Simulation summary

1. BiLiMg in F$\bar{4}$3m, no. 216, (110) facet, 11.6 Å thick film: DFT-PBE (remark: doubtful: the cells may differ in a second way, such as a distortion that only some of them made, so their differences needn't come from the stated change) work function 3.7 eV
2. Hf$_4$SnZrO$_{12}$ in I222, no. 23: SevenNet-l3i5 (machine-learned potential) volume 25 Å³ per atom
3. 1T-NiTe2 in P-3m1, (10-10) surface, 16.6 Å film: DFT-PBEsol mean distance to the nearest neighbour 2.520 Å, distance between the film's outermost nuclei 15.19 Å, shortest distance between two atoms 2.492 Å
4. NiPt$_2$CoSi$_2$ in R3m, no. 160: DFT (r2SCAN) density of states within about 0.4 eV of the Fermi level 0.417 states/eV per atom
5. ZnMg$_2$O$_3$ in Cmc2$_1$, no. 36: DFT-PBE density 3.665 g/cm³, mean distance to the nearest neighbour 1.988 Å, lattice constant a 9.881 Å, lattice constant b 5.703 Å, lattice constant c 5.210 Å, mean distance from Zn to its 4 nearest neighbours 2.013 Å
6. gold monoselenide in C2/m, no. 12, (010) facet, 3.7 Å thick film: DFT-PBE work function 4.4 eV
7. tantalum(IV) sulfide, neutral V$_{Ta}$ in a sheet, Ta-rich limit, 36-atom supercell: rev-vdW-DF2 (remark: doubtful: it includes the strain energy of another functional's geometry) defect formation energy 3.3 eV
8. AlSc$_2$YN$_4$ in P2/m, no. 10: vdW-DF-cx (remark: doubtful: the gap is so narrow that the bands may be inverted) mean electron mass 0.19 electron masses
9. defect chalcopyrite zinc indium selenide, neutral V$_{In}$ (site 1 of 2), 35 atoms per supercell, pure elements as reference: DFT-PBEsol defect formation energy 3.8 eV
10. CdYRbAs$_2$ in Cmc2$_1$, no. 36: DFT-PBEsol lattice constant a 4.133 Å, lattice constant b 14.98 Å, lattice constant c 8.619 Å, density 5.434 g/cm³, mean distance to the nearest neighbour 2.885 Å, mean distance from Rb to its 17 nearest neighbours 3.759 Å
11. ZrSSe, two-dimensional (2D) nanosheet: DFT-PBEsol electron affinity 5.4 eV
12. δ-titanium mononitride, neutral N$_{i}$, Ti-rich limit, 32-atom supercell: PET-OMat-S (machine-learned potential) defect formation energy 8.1 eV